Simulation summary

According to r2SCAN+rVV10, a cluster of 2 Sb atoms on a single layer of 1T-SnS2 (lowest flat-lying form) has a min. d(Sb–Sb), intracluster of 2.72 angstrom, a distance to the nearest surface S atom of 2.46 angstrom, a Q_Bader of the cluster of 0.67 e, a cluster net spin magnetic moment from Hirshfeld analysis of 0.0 μB and an E_adh, frozen free-cluster reference (positive = bound) of 0.55 eV.
At the ωB97M-V//r2SCAN+rVV10 level, the reaction OH* + phenol → OPh* + H2O (surface group's replacement) on bixbyite-structure In2O3(111) surface hydroxylated with 3.4 bridge-bonded OH per nm² (1.78 nm² cell) (remark: not checked against measurements; the product isn't quite the equation's) shows a reaction energy with both reactants and products at infinite separation of -0.63 eV, a reaction energy ΔE, separated reactants → adsorbed products (before desorption) of -1.79 eV and a desorption energy of the gaseous product of 1.16 eV.
According to RPBE on r2SCAN geometries, Pd migration by the vacancy mechanism in Ni2Si in Pnma (on Ni's site, paired with a vacancy of Ni, axes b < a < c, rich limits set by the pure elements or spontaneous vacancies, ignoring other compounds) (remark: the same calculation in r2SCAN missed its lab check; diffusion in real samples may be far faster) has an Ea for diffusion, equilibrium cv, Ni-rich of 2.23 eV and an Ea for diffusion, equilibrium cv, Si-rich of 1.46 eV.
According to a mean-field microkinetic model on RPBE//rev-vdW-DF2 (worse than guessing on published processes), thermal MoCp2Cl2/N2H4 ALD of Mo on Mo(110) (doses: 10 Pa for 2 s then 100 Pa for 10 s, with 5 s purges) (remark: this model missed its lab check; the precursor already loosens a ligand as it lands; the model has no sink for the precursor's carbon, so any that stays limits growth; saturation is unsure, as dense layers rebuild the surface; no growth of Mo, with solid C favoured; that may be false, as this functional puts deposition too far uphill) has a net Mo loading per cycle at T = 100 °C of 0.00 atoms/nm², a net Mo loading per cycle at T = 200 °C of 0.00 atoms/nm², a net Mo loading per cycle at T = 300 °C of 0.00 atoms/nm² and a net Mo loading per cycle at T = 400 °C of 0.00 atoms/nm².
At the r2SCAN ΔSCF level, a missing S atom paired with Mo-site Nb in 2H-MoS2 (2H polytype, at the measured lattice, charge -1, atom: S with 2 Mo at 2.37 Å and 1 Nb at 2.41 Å, 2.4 Å from the defect) (remark: such values missed their lab check, which had only other elements) shows a binding-energy shift of the S 2p photoemission peak from its position in the defect-free material of -0.72 eV, an initial-state component of the sulfur 2p XPS chemical shift, referenced to the defect-free host of -0.80 eV and a screening contribution to the S 2p binding-energy shift with respect to the pristine crystal of 0.08 eV.
At the r2SCAN+rVV10 level, the ligand transfer F* + TiCl4 → Cl* + TiFCl3, which hands Cl to the added Al atom (originally bonded to 5 F; already with 2 Cl in place of as many F) on α-AlF3 (01-12) surface with one additional AlF3 unit on it (1.92 nm² cell) (remark: not checked against measurements; a state may be metastable) shows an overall reaction energy for the lowest-energy surface structure found, separated reactants to separated products of 0.23 eV.
According to HSE06 on r2SCAN geometries, an O atom (bonded to 2 Ga and 2 Zn; 2.79 Å from the defect) at interstitial H (charge -1; as H on metal; nearest metals Ga at 1.6 Å, Ga at 2.5 Å, Zn at 2.7 Å, Ga at 2.8 Å and Zn at 3.0 Å) in a-GaZnO (Ga:Zn = 1:1) (remark: such values missed their lab check; a learned potential made the glass; usually not the lowest form at this charge; includes a lasting rearrangement of the glass; the sign means little, as η is near 1) has a C_Q(¹⁷O) of -3.34 MHz.
At the HISS level, an O vacancy near the interface of SiO2 with the polar basal-plane faces of 4H-SiC, model 3 (5.3 Å into the amorphous SiO2 from interface 1, the Si face, (0001), of 4H-SiC against SiO2, at a site bonded to 2 Si) (remark: one site in one model; not converged with the cell's size; the same calculation in HSE06 missed its lab check) shows a U_eff = E(q+1) + E(q−1) − 2E(q) at q = +1 of -2.12 eV.
At the ωB97M-V/C-PCM//B3LYP-D4 level, F⁻ attack on a Zr(OH)3-OZr(OH)3 cluster representing ZrO2 with Zr–O bond rupture in aqueous medium (2 further explicit waters, etchant at 1 mol/L, a path on which the metal first binds the new group) (remark: this method missed its lab check; the change with temperature is unreliable; the metal has fewer neighbors than in many solids, so may react far more easily than its film; the metal may hold too few waters; ωB97M-V's barriers on metals are below measured ones; forms with a further bridge, which can be much lower, were left out) shows a per-bond log10 TST rate (rate in s⁻¹) for 1 M etchant at T = 80 °C of 1.2.
According to HSE, substitutional C on the Si site near the Al2O3/4H-SiC(0001) interface (1.0 Å into the 4H-SiC from interface 1, the Si face, (0001), of 4H-SiC against Al2O3, at a site bonded to 3 C + 1 O) (remark: one site in one model) has a net spin moment, q = 0 of 0.00 μB, a shortest bond length of the C atom, to O, charge state 0 of 1.422 angstrom and a partial charge of the carbon atom from intrinsic atomic orbitals, charge state 0 of 0.29 e.
According to LC-ωPBE-D3(BJ)/SMD//B3LYP-D4, the aqueous oxidation of the Ge-Si bond of Ge(SiH3)(OH)F-SiH3 (a cluster model of SiGe) by peracetic acid (3 further explicit waters, etchant at 1 mol/L, multistep oxidation) (remark: this method missed its lab check; the change with temperature is unreliable; ωB97M-V's barriers for Ge and SiGe are far above those from measured etch rates) has a per-bond log10 TST rate (rate in s⁻¹) for 1 M etchant at T = 80 °C of -1.0.
According to r2SCAN+rVV10, a freestanding (101)-oriented tetragonal Hf0.5Zr0.5O2 (P42/nmc) thin film with a thickness of 6 cation layers (indexed on a 3.6 × 3.6 × 5.2 Å cell, Hf and Zr in alternate planes, bare, doped with 2 Ga for Hf and 1 O vacancy per 45 Å² cell, dopants in the second cation layer) (remark: not checked against measurements; the doped film is only metastable) has a solution energy per gallium atom from β-Ga2O3, releasing monoclinic HfO2 of 0.545 eV per Ga and a dopant-induced shift in the vacuum-level step ΔE_vac (dopant side minus far side) of -0.80 eV.
At the r²SCAN level, a H interstitial paired with antisite As on the Ga sublattice in gallium arsenide (GaAs) (net spin 0 μB at charge +1 and 1 μB at charge 0, in a metastable form at charge +1) (remark: one charge is never the lowest (negative U); such values missed their lab check) shows an E_rel (q = +1, from the q = 0 geometry) of 0.11 eV, a S (q = +1, from the q = 0 geometry) of 5.0, an effective phonon energy at charge +1, +1/0 configuration coordinate of 20 meV, an E_rel (q = 0, from the q = +1 geometry) of 0.11 eV, a S (q = 0, from the q = +1 geometry) of 5.2 and an effective phonon energy at charge 0, +1/0 configuration coordinate of 20 meV.
According to HSE06 on r2SCAN geometries, Co on Si's site at the 30° Shockley partial in Si in Fd-3m (Burgers vector 1/6⟨112⟩, line along ⟨110⟩, glide plane (111), core structure: glide set, with its core atoms paired along the line, one defect per 15.4 Å of line) (remark: the same calculation in r2SCAN missed its lab check; for the charge and state that HSE06 prefers) has a binding energy to the dislocation in charge state -1 (positive = attractive) of 0.93 eV and a binding energy to the dislocation in charge state 0 (positive = attractive) of 0.63 eV.
According to r2SCAN+rVV10, the reaction Mg-O + H2 → Mg-H + H-O of one molecule with one Mg-O bond in amorphous MgSiO3 (at one 2.01 Å bond picked for a low transition state, with the attacked Mg bonded to 4 O, and the leaving O to 1 Si and 3 Mg at angles of 88°, 91° and 122° to the bond, in the product) (remark: a learned potential made the glass; other bonds change too) has a net Bader charge of the magnesium atom under attack of 1.68 e, a Bader charge of the leaving oxygen of -1.52 e, a net atomic charge of the molecule's attacking H from Bader analysis of -0.76 e and a transferred-H Bader charge of 0.64 e.
According to GGA-PBEsol, the band of the symmetric Si-C stretch of CH3 bonded to Si (mixed with the symmetric Si-O stretch of O bonded to two Si; one mode per cell) at the reacting site after the step O-H* + SiMe3(NMe2) → O-SiMe3* + HNMe2 on alpha-quartz SiO2(0001) carrying 9.7 geminal silanols per square nanometre (1.4 nm² cell) (remark: the product may have lower forms) has a bond length averaged over the stretching bonds of 1.862 angstrom.
At the r²SCAN level, an O atom (bonded to 1 In and 3 Zn; 3.33 Å from the defect) at an O vacancy (charge 0; the missing O was bonded to 2 Ga and 1 Zn; nearest metals Ga at 1.3 Å, Zn at 1.9 Å, Ga at 2.7 Å, Zn at 2.8 Å and In at 3.4 Å) in amorphous In-Ga-Zn-O (In:Ga:Zn = 2:1:2) (remark: not checked against measurements; a learned potential made the glass; includes a lasting rearrangement of the glass; with the core hole its sign may differ) shows a ΔEB(O 1s, initial state) with respect to the pristine-film O average of -0.28 eV and an initial-state ΔBE(O 1s) vs. the same atom without the defect of -0.02 eV.
At the r2SCAN-D4/SMD//B3LYP-D4 level, the aqueous cleavage of the Si-N bond of Si(NH2)3-N(SiH3)2 (a cluster model of silicon nitride) by water (helped by acetic acid) (3 further explicit waters, etchant at 1 mol/L, associative path) (remark: this method missed its lab check; the change with temperature is unreliable; probably overstates the barrier, as another protonated group would leave first; ωB97M-V's Si-N barriers are far below those from measured etch rates) shows a per-bond log10 TST rate (rate in s⁻¹) for 1 M etchant at T = 80 °C of 4.3.
According to HSE, Ca-site Y paired with Ca-site Na in cubic CaF2 (in its lowest form at each charge) (remark: not checked against measurements) has an algebraically smallest eigenvalue of Pij, the elastic dipole tensor, in the 0 charge state (positive if the crystal expands) of 0.2 eV, an intermediate principal elastic dipole component, charge 0 (sign convention: positive = expansive) of 0.2 eV and a largest principal value of the elastic dipole tensor in charge state 0 (positive for lattice expansion) of 0.6 eV.
At the LAK with a full core hole on r2SCAN geometries level, an O atom (neighbours Ga at 1.86 Å (which has 4 O), In at 2.13 Å (5 O), In at 2.14 Å (6 O); 3.25 Å from the defect) at an O vacancy (charge +2; the missing O was bonded to 2 In and 1 Ga; nearest metals In at 2.1 Å, In at 2.4 Å, Ga at 2.8 Å, Ga at 3.1 Å and Zn at 3.3 Å) in amorphous In-Ga-Zn oxide (In:Ga:Zn = 2:3:1) (1 eV broadening, energy scale calibrated to ZnO's measured peak) (remark: not checked against measurements; a learned potential made the glass; includes a lasting rearrangement of the glass) shows a σ_peak (O K-edge absorption, 1st of 3 peaks) of 0.99 Mb, an absolute height of the 2nd of 3 peaks in the oxygen K-edge absorption spectrum of 0.79 Mb and an O K-edge XANES intensity at the top of peak 3 of 3 (as a cross section) of 0.38 Mb.
According to r²SCAN, dissolved Re in ScAl in Pm-3m (rich limits set by the pure elements or spontaneous vacancies, ignoring other compounds) (remark: this method missed its lab check; this route is in doubt) has an equilibrium activation energy for diffusion by the Sc vacancy mechanism, relative to its most stable site (Sc-rich limit) of 5.47 eV and an equilibrium activation energy Q for diffusion via Sc vacancies in the Al-rich limit, measured from its lowest-energy site of 2.52 eV.
At the rev-vdW-DF2 level, CH3OH* → CH3O* + H* on Ir(211) precovered with 9.1 CO/nm² (1.09 nm² cell) (remark: this method missed its lab check on clean surfaces' barriers) shows an activation energy from the adsorbed reactant of 0.80 eV, an activation barrier for the back reaction starting from separately adsorbed products of 0.36 eV and an ETS(covered) − ETS(clean), both relative to the gas phase of 0.53 eV.
According to HSE06 ΔSCF on r2SCAN geometries, a Zn atom (with a share of the trapped electrons; neighbours O at 1.97, 2.09 and 2.11 Å; nearest metal Zn at 2.42 Å; 1.53 Å from the defect) at an O vacancy with one H 4.2 Å away (charge -1; as H on metal; the missing O was bonded to 4 Zn; the metals nearest to the vacant site are Zn at 1.5 Å, Zn at 1.7 Å, In at 2.1 Å, Zn at 2.7 Å and Zn at 3.3 Å) in amorphous In-Ga-Zn-O (In:Ga:Zn = 1:1:4) (remark: not checked against measurements; a learned potential made the glass; it may ionize in a larger cell; metals trap two of the electrons, and in HSE06 such forms are almost never as stable as charge +1; without the cell's charged background, about 0.2 eV higher per unit of positive charge) has a Zn 2p chemical shift in binding energy, referenced to the average of all Zn sites in the defect-free film of -0.37 eV.
According to DD-r2SCAN, O-site P in zinc oxide (ZnO) (net spin 0 μB at charge +3 and 1 μB at charge +2, in a metastable form at charge +3) (remark: the same atoms are lower as another defect; a lower electronic state was found; it has rearranged away from the named sites; one charge is never the lowest (negative U); one vibration describes it poorly; from an extrapolated curve; such values missed their lab check) has a S (q = +2, from the q = +3 geometry) of 60.
According to TASK on r2SCAN geometries, Si3Ge (P-4m2) with Be on 2.08% of the Si sites (7.5×10²⁰ cm⁻³) (ordered alloy, periodic array of neutral dopants, site beside 2 Si and 2 Ge, at the undoped r2SCAN lattice, site symmetry mm2, no spin-orbit coupling) (remark: not checked against measurements; another form is close in energy, and other methods may prefer it) has a depth of EF below the valence-band edge for rigid undoped-host bands with the same hole count of 0.479 eV and a rigid-band density of states at the Fermi level of the undoped host at the same hole concentration of 5.3e+21 per eV per cm³.
According to ωB97M-V//r2SCAN+rVV10, the ligand transfer F* + AlCl(CH3)2 → Cl* + AlF(CH3)2, which hands Cl to a top Sc atom (originally bonded to 5 F; already with 1 Cl in place of as many F) on (100) ScF3 at the fivefold site (1.62 nm² cell) (remark: not checked against measurements; other bonds change too) has a reaction energy from the most strongly bound state found to the separated products of 2.63 eV.
According to r2SCAN on HSE06 geometries, Ti-site Co in anatase TiO2 (charge 0, spin 1/2, about C2v symmetry, nucleus: Ti with 6 O at 1.92 to 2.00 Å, 3.03 Å from the atom with the most spin, mean of 2 alike) (remark: not checked against measurements; a lower, rearranged state exists) has an e²qQ/h of ⁴⁷Ti of -10.9 MHz.
At the r²SCAN level, an O vacancy with added NH near the interface of amorphous SiO2 on β-Ga2O3(-201) (1.0 Å into the β-Ga2O3 from interface 1) (remark: one site in one model; the passivant doesn't stay bonded at the defect; not checked against measurements) shows an energy released on binding a free NH radical (positive if bound), charge +1 throughout of 4.88 eV and a binding energy (positive if bound) relative to a free NH radical (Fermi level at the VBM of β-Ga2O3) of 3.20 eV.
According to r2SCAN+rVV10, a tetragonal-phase (P4mm) BaTiO3 (001) capacitor with a SrO-ended SrRuO3(001) lower electrode and a SrO-ended SrMoO3(001) upper electrode, shorted (17 cation planes thick, ending in TiO2, cubic perovskite SrRuO3 and cubic perovskite SrMoO3 strained to fit the film, abrupt single-domain model, polarized away from the top interface, reached by spontaneous reversal from the opposite polarity, planes counted from the interface that the polarization points away from) (remark: not checked against measurements) has a N(EF) in cation plane 13 of 0.00031 per eV per cation, a N(EF) in cation plane 14 of 3e-05 per eV per cation, a N(EF) in cation plane 15 of 0.0043 per eV per cation, a N(EF) in cation plane 16 of 0.0013 per eV per cation and a N(EF) in cation plane 17 of 0.076 per eV per cation.
At the r2SCAN-D4/SMD//B3LYP-D4 level, Si(SiH3)2F-H + OH⁻ + N(CH3)4⁺ (aq), Si-H bond cleavage (Si cluster) (3 further explicit waters, etchant at 1 mol/L, its parts already together, associative path) (remark: this method missed its lab check) shows a maximum Gibbs energy rise from the reactants or any minimum to a later transition state at 25 °C of 30.7 kJ mol⁻¹ and a base-10 logarithm of the per-bond Eyring rate in s⁻¹ at 25 °C and a pre-associated etchant concentration of 1 mol L⁻¹ of 7.4.
According to HSE06 on r2SCAN geometries, a Ga atom (bonded to 5 O at 1.85 to 2.23 Å) in a-InGaO (In:Ga = 1:5) (defect-free, quenched sample 5) (remark: such values missed their lab check; a learned potential made the glass) has a ⁷¹Ga quadrupole coupling constant (C_Q) of 9.3 MHz.
At the optB88-vdW on rev-vdW-DF2 geometries level, an ordered monolayer of the amine C10H6F17N (R-NH2 → RNH2*, R = 1H,1H,2H,2H-perfluorodecyl) on clean Al(111) (3.63 molecules per nm², 1 per cell) (remark: not checked against measurements; a thicker slab binds a little more weakly) shows a grafting energy per molecule from the vapour onto the ungrafted surface (favourable when negative) of -1.90 eV.